{"compound": "hydroxylated (101) face of α-cristobalite SiO2 with 4.9 OH nm⁻² present as single silanols", "system": "band of the rock of CH3 bonded to C (mixed with the rock of CH2 bonded to C and N; the 4th highest in wavenumber of 7 such; 3 modes per cell) at the reacting site after the step O-H* + Hf(NEt2)4 → O-Hf(NEt2)3* + HNEt2, 1.6 nm² cell", "method": "r2SCAN+rVV10", "remark": "not checked against measurements; the product may have lower forms", "out-of-plane IR intensity per cell [km/mol]": 1.3}